Simulation summary

Formula & Symmetry & System & Method & Remark & Result \\
\hline
low-cristobalite SiO2(101) (single-silanol coverage: 4.9 nm⁻²) & - & band of the bend of OH bonded to Si (mixed with the Si-O stretch of OH bonded to Si; motion of the slab's own bonds; 2 modes per cell) at the reacting site before the step O-H* + HfCp(NMe2)3 → O-Hf(C5H5)(NMe2)2* + HNMe2, 1.6 nm² cell & r²SCAN+rVV10 & such values missed their lab check in r2SCAN+rVV10 & intensity-weighted ⟨ν̃_harm⟩ 984 cm-1 \\
Rh(111) with no preadsorbed species & - & band of the bend of CH bonded to two C and Rh (mixed with the C-C stretch of CH bonded to two C and Rh; the highest in wavenumber of 6 such; 2 modes per cell) at the reacting site before the step C5H5* + H* → CpH (earlier: CpH dissociates at a bond to H), 1.0 nm² cell & DFT (PBEsol) & such values missed their lab check in r2SCAN+rVV10 & intensity-weighted ⟨ν̃_harm⟩ 1327 cm-1 \\
dimerized Ge(100)-(2×1) slab with one Ge–OH and one Ge–H bond per dimer (all Ge–OH on the same side of the row) & - & band of the Hf-O stretch of O bonded to Ge and Hf (mixed with the motion of the slab's own bonds; Ge-O stretch of O bonded to Ge and Hf; 2 modes per cell) at the reacting site after the step O-H* + Hf(NEtMe)4 → O-Hf(NEtMe)3* + HNEtMe, 1.3 nm² cell & rev-vdW-DF2 & the product may have lower forms & intensity-weighted ⟨ν̃_harm⟩ 310 cm-1 \\
gallium arsenide (GaAs) & - & As(Ga)-B(Ga) associate, charge 0, Cs symmetry, local vibrational mode: the 2nd highest of 3 & RPBE at r²SCAN's lattice & - & vibrational wavenumber in the harmonic approximation using a cell with 64 sites and a single k point 538 cm-1 \\
zircon-type hafnium silicate & - & B(Si)-V(O) associate, charge +1, Cs symmetry, local vibrational mode: the 2nd highest of 3 & HSE06 at r²SCAN's lattice & its lab check passed, but had no case like this; may lie within the host's longitudinal optical band & harm. freq. 1178 cm-1 \\
Si(100)-(2×1), with one H on each dimer atom & - & band of the rock of CH3 bonded to N (mixed with the antisymmetric N-C stretch of CH3 bonded to N; the 3rd highest in wavenumber of 3 such; 2 modes per cell) at the reacting site after the step Si-H* + Mo(NtBu)2(NMe2)2 → Si-Mo(NtBu)2(NMe2)* + HNMe2, 1.2 nm² cell & r²SCAN+rVV10 & the product may have lower forms & intensity-weighted ⟨ν̃_harm⟩ 1064 cm-1; harmonic wavenumber with deuterium substituted for hydrogen 825 cm-1 \\
tetragonal strontium titanate & I4/mcm & V(O)-H(i) associate, charge +1, Cs but nearly C2v symmetry, local vibrational mode: the highest of 3 & DFT (r2SCAN) & the perfect host has unstable modes in r2SCAN; the H fills the vacancy; rough, as the stretch pulls hard on its neighbours & harm. freq. 1269 cm-1; vibrational wavenumber in the harmonic approximation using a cell with 70 sites and a single k point 1263 cm-1; harmonic wavenumber with deuterium substituted for the hydrogen atom of the defect 937 cm-1 \\
hydroxylated bixbyite Y2O3(111), with 3.1 bridging OH per nm² & - & band of the Mo-Cl stretch of Cl bonded to Mo (mixed with the skeletal bend at Mo bonded to Cl and three O; one mode per cell) at the reacting site after the step O-H* + MoO2Cl2 → O-MoO2Cl* + HCl, 1.9 nm² cell & rev-vdW-DF2 & such values missed their lab check in r2SCAN+rVV10; the product may have lower forms & harm. freq. 438 cm-1 \\
amorphous InGaZnO4 with 6.9 OH per nm² & - & band of the rock of CH3 bonded to C (mixed with the rock of CH2 bonded to C and O; the highest in wavenumber of 3 such; 3 modes per cell) at the reacting site after the step O-H* + Si(OEt)4 → O-Si(OEt)3* + EtOH, 1.2 nm² cell & rev-vdW-DF2 & such values missed their lab check in r2SCAN+rVV10; one small patch, and a learned potential made the glass; the product may have lower forms & intensity-weighted ⟨ν̃_harm⟩ 1146 cm-1 \\
hydroxylated α-Al2O3(0001) slab bearing 15.3 bridging OH per square nanometer of surface & - & gain peak (mostly the antisymmetric C-H stretch of CH3 bonded to Al) in the infrared difference spectrum (after less before, reacting groups only, field normal to the surface, 20 cm-1 line width) of the step O-SiMe3* + AlMe3 → O-AlMe2* + SiMe4 (earlier: SiMe3(NMe2) binds at O-H and loses NMe2 as HNMe2), 1.4 nm² cell & r²SCAN+rVV10 & such values missed their lab check in r2SCAN+rVV10; the product may have lower forms & harm. freq. 3064 cm-1 \\
Mo(110) with no preadsorbed species & - & band of the rock of CH3 bonded to O (2 modes per cell) at the reacting site before the step OMe* + H* → MeOH (earlier: MeOH dissociates at a bond to H), 1.1 nm² cell & DFT (PBEsol) & such values missed their lab check in r2SCAN+rVV10 & intensity-weighted ⟨ν̃_harm⟩ 1114 cm-1 \\
4H-silicon carbide & - & Si-on-C antisite next to vanadium on the Si site, 4H polytype, charge +3, Cs symmetry, local vibrational mode: the 3rd highest of 4, mostly of atoms other than the defect's Si, in a phonon gap & DFT (r2SCAN) & its lab check passed, but had no case like this & harm. freq. 692 cm-1; harmonic LVM frequency ω with ³⁰Si instead of ²⁸Si as the defect Si atom 692 cm-1; harmonic wavenumber for ¹²C → ¹³C isotopic substitution at a site 1.92 Å from the Si atom of the defect 684 cm-1 \\
β-Si3N4(0001) with 6.0 NH2 and 6.0 NH per nm² & - & band of the Si-N stretch of NH2 bonded to Si (mixed with the motion of the slab's own bonds; 6 modes per cell) at the reacting site before the step N-MoF5* + N2H4 → N-MoF4(NHNH2)* + HF (earlier: MoF6 binds at N-H and loses F as HF; one surface proton had also moved), 1.5 nm² cell & DFT (PBEsol) & such values missed their lab check in r2SCAN+rVV10; less sure, as it couples to atoms that were held & intensity-weighted ⟨ν̃_harm⟩ 850 cm-1 \\
bare Ru(0001) & - & band of the C-H stretch of CH3 bonded to two Ru (the higher in wavenumber of 2 such; one mode per cell) at the reacting site after the step AlMe3 → AlMe2* + Me*, 1.0 nm² cell & rev-vdW-DF2 & such values missed their lab check in r2SCAN+rVV10; the product may have lower forms & harm. freq. 2894 cm-1 \\
W(110) with no preadsorbed species & - & band of the bend of CH bonded to two C and W (the 5th highest in wavenumber of 7 such; one mode per cell) at the reacting site after the step aniline → NHPh* + H* (aniline dissociates at a bond to H), 1.1 nm² cell & rev-vdW-DF2 & such values missed their lab check in r2SCAN+rVV10; the product may have lower forms & harm. freq. 791 cm-1 \\
zinc-blende InP & F-43m & Sn on In's site next to interstitial H, charge 0, C3v symmetry, local vibrational mode: the 3rd highest of 4, mostly of atoms other than the defect's H, 2-fold degenerate & HSE06 at r²SCAN's lattice & may lie within the host's longitudinal optical band & vibrational wavenumber in the harmonic approximation using a cell with 64 sites and a single k point 353 cm-1 \\